{"formula": "(001) superlattice composed of the perovskites SrTiO3 and SrHfO3", "case": "3/1 periodicity in cation planes, stress-free cell of Pc symmetry", "xc": "HSE06 on r²SCAN+rVV10 geometries", "remark": "not checked against measurements; its symmetry isn't settled", "calculated band gap [eV]": 3.74}
{"formula": "amorphous GaZnO_x (Ga/Zn = 1/1)", "case": "Zn atom (bonded to 4 O; 3.33 Å from the defect) at interstitial H (charge -1; as a hydroxyl; nearest metals Zn at 2.4 Å, Ga at 2.4 Å, Zn at 2.4 Å, Zn at 2.6 Å and Ga at 3.2 Å)", "xc": "LAK on r²SCAN geometries", "remark": "such values missed their lab check; a learned potential made the glass; metals trap two of the electrons; includes a lasting rearrangement of the glass; the sign means little, as η is near 1", "quadrupole coupling C_Q of ⁶⁷Zn [MHz]": -22.9}
{"formula": "Si3Ge (space group P-4m2) with 12.5% of the Ge atoms replaced by Tl (1.5×10²¹ cm⁻³)", "case": "ordered alloy, periodically repeated neutral dopants, lattice constants fixed at the undoped r2SCAN values, no SOC", "xc": "TASK on r²SCAN geometries", "remark": "the same calculation in HSE06 missed its lab check", "calculated change in the band gap (undoped host with as many holes in jellium) [eV]": 0.034, "optical effective mass (undoped host with as many holes in jellium) [m_e]": 0.345, "unscreened plasma energy (undoped host with as many holes in jellium) [eV]": 2.45}
{"formula": "reaction CuI* → Cu* + I* on Al-terminated θ-CuAl2(001) precovered with 15.7 Al per nm²", "case": "1.46 nm² surface supercell", "xc": "RPBE//rev-vdW-DF2", "remark": "the surface itself rearranges; it may split as it lands", "activation barrier from the adsorbed reactant [eV]": 0.00}
{"formula": "a-InGaZnO4 with OH coverage of 6.9 nm⁻²", "case": "surface O atom (bonded to H and In, and to Al of the adsorbate; level with the adsorbate-free surface's top heavy atom) beside the adsorbed product of the step O-H* + O-AlEt2* → (O)2AlEt* + C2H6 (earlier: AlEt3 monomer binds at O-H and loses Et as C2H6), surface concentration Γ = 0.86 nm⁻²", "xc": "PBEsol ΔSCF on r²SCAN+rVV10 geometries", "remark": "its lab check passed, but had no case like this; one small patch, and a learned potential made the glass; the surface is metastable, as it has a lower form; the product may have lower forms", "core-level O 1s binding energy (from the vacuum level of the adsorbate-free surface, calibrated to one measured line) [eV]": 536.71, "core-level O 1s binding-energy shift (relative to the substrate's own line) [eV]": 2.07}
{"formula": "zinc-blende ZnS(110) with one H2S per outermost Zn, two thirds intact and one third as SH + H", "case": "Zn atom (in C2H5Zn; bonded to C, and to 3 S of the surface) of the adsorbed product of the step S-H* + ZnEt2 → S-ZnEt* + C2H6, surface concentration Γ = 0.82 nm⁻²", "xc": "PBEsol ΔSCF on r²SCAN+rVV10 geometries", "remark": "not checked against measurements; the surface is metastable, as it has a lower form; the product may have lower forms", "core-level Zn 2p3/2 binding-energy shift (relative to Zn bonded to 2 C in gaseous ZnEt2) [eV]": -2.50}
{"formula": "TaC (tantalum(IV) carbide)", "sg": "No. 225", "case": "vacancy-mediated Cd diffusion, on the Ta sublattice, in a pair with one Ta vacancy", "xc": "r2SCAN", "Bader charge of Cd (at the transition state) [e]": 0.97, "magnetic moment of Cd (at the transition state) [μB]": 0, "relaxation volume (at the transition state) [Å³]": 11.0, "shortest Cd-C distance (at the transition state) [Å]": 2.25}
{"formula": "reactant-side complex (gas-phase protolysis, Ta(NH2)2Br3 + NH3 → Ta(NH2)3Br2 + HBr)", "case": "singlet state", "xc": "PBE0-D3(BJ)//ωB97X-D3(BJ)", "remark": "not checked against measurements", "enthalpy at 298 K relative to the separated reactants [kJ/mol]": -103.5}
{"formula": "HfZrO4", "sg": "Pc", "case": "Co on Hf's site, polar orthorhombic phase, Hf and Zr in alternate (001) planes, charge +1, spin 1, about C1 symmetry, nucleus: Hf with 7 O at 2.01 to 2.55 Å, 4.09 Å from the atom with the most spin", "xc": "HSE06", "remark": "a lower, rearranged state exists; the ground state is unsure", "net spin on the atom (in its Voronoi cell) [electrons]": -0.006, "net d spin on the atom (in its PAW sphere) [electrons]": -0.005}
{"formula": "ZrSiO4 (zirconium(IV) silicate)", "sg": "No. 141", "case": "Y–H complex (Y(Zr)–H(i)), energetically preferred configuration in each charge state", "xc": "r2SCAN", "remark": "not checked against measurements", "lowest principal value of the elastic dipole (positive if it expands the crystal) (charge 0) [eV]": 10.7, "middle principal value of the elastic dipole (positive if it expands the crystal) (charge 0) [eV]": 12.4, "highest principal value of the elastic dipole (positive if it expands the crystal) (charge 0) [eV]": 17.0}
{"formula": "SiH2I2 surface species on ScSi(010) with Sc and Si in the topmost layer (axis lengths c < a < b)", "xc": "r²SCAN+rVV10//rev-vdW-DF2", "remark": "the same calculation in rev-vdW-DF2 missed its lab check; an adsorbate has partly split; some starts fell apart, so it may be short-lived", "adsorption energy (negative if bound) [eV]": -3.31, "formation energy (against HI(g), SiH4(g) and H2(g)) [eV]": -4.71}
{"formula": "fluorinated anatase TiO2(101), with 5.2 terminal F and 5.2 bridging F per nm²", "case": "C atom (bonded to H and 2 C; one of 3 alike) of intact adsorbed pyridine, coverage 0.86 per nm²", "xc": "r²SCAN ΔSCF on r²SCAN+rVV10 geometries", "remark": "not checked against measurements", "core-level C 1s binding-energy shift (relative to C bonded to H and 2 C in gaseous pyridine, a mean over 3 such atoms) [eV]": 0.71, "initial-state part of the C 1s shift (relative to C bonded to H and 2 C in gaseous pyridine, a mean over 3 such atoms) [eV]": 1.91, "final-state (screening) part of the C 1s shift (relative to C bonded to H and 2 C in gaseous pyridine, a mean over 3 such atoms) [eV]": -1.20}
{"formula": "slab of GaN with SiO2-covered polar faces", "case": "Ga atom (bonded to 1 H at 1.54 Å and 3 N at 1.96 to 2.01 Å; bonded to the added H; 0.6 Å into the GaN from the interface at the Ga face (0001) of GaN) at an O vacancy with added H (charge -1; 0.9 Å into the amorphous SiO2 from the interface at the Ga face (0001) of GaN) in a stack", "xc": "HSE06 ΔSCF", "remark": "atoms' shifts narrowly missed their lab check; one small model of the interface; atoms move off their sites", "core-level Ga 2p binding-energy shift (relative to the mean line inside the GaN without the defect) [eV]": -0.92}
{"formula": "interstitial H near the interfaces of the HfO2/SiO2 stack on Si(110)", "case": "3.4 Å into the Si from interface 1, the upper (110) face of Si against SiO2, bonded to 2 Si at charge +1, bonded to 1 Si at charge -1, Fermi level at the VBM of Si, against H2 molecules", "xc": "r2SCAN", "remark": "one site in one model; its depth differs with its charge; not checked against measurements", "formation energy (charge -1) [eV]": 2.21}
{"formula": "HfSSe (Se-Hf-S from the bottom) on HfS2 bilayer with the top layer displaced halfway from the AbC AcB toward the AbC BaC stacking", "case": "sites labeled bottom to top, uppercase for anions and lowercase for cations, strained to the same lattice parameter", "xc": "LDA", "remark": "not checked against measurements", "energy relative to AbC AcB stacking [meV per unit cell]": 13.69, "interlayer spacing between the facing atomic planes [Å]": 3.025, "electrostatic potential step (vacuum above minus below) [mV]": 43.4}
{"formula": "amorphous GaZnO_x (Ga/Zn = 2/1)", "case": "Ga atom (bonded to 4 O; 3.08 Å from the defect) at interstitial H (charge -1; as H on metal; nearest metals Ga at 1.6 Å, Ga at 2.7 Å, Zn at 3.0 Å, Zn at 3.0 Å and Ga at 3.1 Å)", "xc": "HSE06 on r²SCAN geometries", "remark": "such values missed their lab check; a learned potential made the glass; usually not the lowest form at this charge", "quadrupole coupling C_Q of ⁷¹Ga [MHz]": -20.9}